Computed values

We ran r2SCAN on TbSnGe [Cmcm, no. 63] and found that its plasma energy ħω_p is 5.3 eV, its Fermi velocity v_F (rms) is 0.78 ×10⁶ m/s, its sum of the spin-up and spin-down DOS at the Fermi energy is 0.41 per eV per atom, its electron-phonon coupling parameter λ_ep is 0.48, its electron-phonon coupling parameter for transport is 0.47 and its phonon energy at 50% of the integrated transport EPC strength λ_tr is 13 meV. When SrMgIr₂Si [P4/nmm, no. 129] is calculated with PBEsol + spin-orbit coupling, the Drude plasma frequency in the a direction is 2.4 eV and the ω_p (E ∥ c) is 4.2 eV. When ZrSiSe [P4/nmm, no. 129] is calculated with r2SCAN, the plasma energy ħω_p is 2.0 eV, the Fermi velocity v_F (rms) is 0.64 ×10⁶ m/s, the ħω_ln is 23 meV, the ħω̄_2 is 29 meV, the product λ⟨ω²⟩ of electron-phonon coupling strength and mean-square phonon energy is 67 meV² and the median phonon energy weighted by α²F(ω)/ω is 27 meV. When fcc Co is calculated with PBEsol, the Drude plasma energy ħω_p in the majority-spin channel is 5.4 eV, the density of states at the Fermi energy in the majority spin channel is 0.15 per eV per atom, the majority-spin electron–phonon coupling constant λ is 0.067, the transport EPC parameter in the majority spin channel is 0.063, the Drude plasma energy ħω_p in the minority-spin channel is 5.3 eV and the minority-spin density of states at the Fermi level is 1.01 per eV per atom. We ran r2SCAN on Sc₃Ni₄Si₄ [Immm, no. 71] and found that its Drude plasma frequency in the a direction is 3.4 eV, its ω_p (E ∥ b) is 2.1 eV and its ω_p (E ∥ c) is 2.8 eV. When BaSc₂Sb₂O [P4/mmm, no. 123] is calculated with r2SCAN, the plasma energy ħω_p is 1.8 eV, the Fermi velocity v_F (rms) is 0.47 ×10⁶ m/s, the sum of the spin-up and spin-down DOS at the Fermi energy is 0.14 per eV per atom, the electron-phonon coupling parameter λ_ep is 0.16, the electron-phonon coupling parameter for transport is 0.17 and the phonon energy at 50% of the integrated transport EPC strength λ_tr is 22 meV. In experiments on Au (Fm-3m), the plasma energy is 9 eV (Drude, interband term separate). When 4H-Au is calculated with r2SCAN, the Drude plasma frequency in the a direction is 9.1 eV and the ω_p (E ∥ c) is 8.8 eV. We ran PBEsol + spin-orbit coupling on PtTe [R3̄m, no. 166] and found that its Drude plasma frequency in the a direction is 6.4 eV and its ω_p (E ∥ c) is 4.7 eV. As measured, W (Im-3m) has a plasma energy of 6.4 eV. We ran PBEsol + spin-orbit coupling on W [Pm3̄n, no. 223] and found that its plasma energy ħω_p is 3.3 eV, its Fermi velocity v_F (rms) is 0.45 ×10⁶ m/s, its ħω_ln is 18 meV, its ħω̄_2 is 19 meV, its product λ⟨ω²⟩ of electron-phonon coupling strength and mean-square phonon energy is 100 meV² and its median phonon energy weighted by α²F(ω)/ω is 17 meV. We ran r2SCAN on Pt₂PdIn [P4/mmm, no. 123] and found that its plasma energy ħω_p is 5.0 eV, its Fermi velocity v_F (rms) is 0.42 ×10⁶ m/s, its sum of the spin-up and spin-down DOS at the Fermi energy is 0.87 per eV per atom, its electron-phonon coupling parameter λ_ep is 0.39, its electron-phonon coupling parameter for transport is 0.41 and its phonon energy at 50% of the integrated transport EPC strength λ_tr is 10 meV. When MAX-phase Ti₂GeC is calculated with r2SCAN, the plasma energy ħω_p is 4.7 eV, the Fermi velocity v_F (rms) is 0.51 ×10⁶ m/s, the sum of the spin-up and spin-down DOS at the Fermi energy is 0.42 per eV per atom, the electron-phonon coupling parameter λ_ep is 0.36, the electron-phonon coupling parameter for transport is 0.43 and the phonon energy at 50% of the integrated transport EPC strength λ_tr is 22 meV. When LaIrSi [P213] is calculated with PBEsol + spin-orbit coupling, the plasma energy ħω_p is 2.2 eV, the Fermi velocity v_F (rms) is 0.33 ×10⁶ m/s, the sum of the spin-up and spin-down DOS at the Fermi energy is 0.35 per eV per atom, the electron-phonon coupling parameter λ_ep is 0.38, the electron-phonon coupling parameter for transport is 0.37 and the phonon energy at 50% of the integrated transport EPC strength λ_tr is 9.1 meV. When BaIn [Cmcm, no. 63] is calculated with r2SCAN, the plasma energy ħω_p is 2.0 eV, the Fermi velocity v_F (rms) is 0.45 ×10⁶ m/s, the sum of the spin-up and spin-down DOS at the Fermi energy is 0.27 per eV per atom, the electron-phonon coupling parameter λ_ep is 0.27, the electron-phonon coupling parameter for transport is 0.26 and the phonon energy at 50% of the integrated transport EPC strength λ_tr is 8.5 meV. We ran PBEsol + spin-orbit coupling on Ba2PdPtIn4 [Amm2] and found that its plasma energy ħω_p is 3.7 eV, its Fermi velocity v_F (rms) is 0.58 ×10⁶ m/s, its ħω_ln is 8.6 meV, its ħω̄_2 is 10 meV, its product λ⟨ω²⟩ of electron-phonon coupling strength and mean-square phonon energy is 35 meV² and its median phonon energy weighted by α²F(ω)/ω is 8.9 meV. When La₃NiPd₂Sn₃ [P6̄2m, no. 189] is calculated with PBEsol + spin-orbit coupling, the plasma energy ħω_p is 2.0 eV, the Fermi velocity v_F (rms) is 0.37 ×10⁶ m/s, the ħω_ln is 11 meV, the ħω̄_2 is 13 meV, the product λ⟨ω²⟩ of electron-phonon coupling strength and mean-square phonon energy is 22 meV² and the median phonon energy weighted by α²F(ω)/ω is 12 meV. We ran r2SCAN on TbNiC2 [Amm2] and found that its plasma energy ħω_p is 3.2 eV, its Fermi velocity v_F (rms) is 0.41 ×10⁶ m/s, its ħω_ln is 24 meV, its ħω̄_2 is 43 meV, its product λ⟨ω²⟩ of electron-phonon coupling strength and mean-square phonon energy is 1000 meV² and its median phonon energy weighted by α²F(ω)/ω is 22 meV.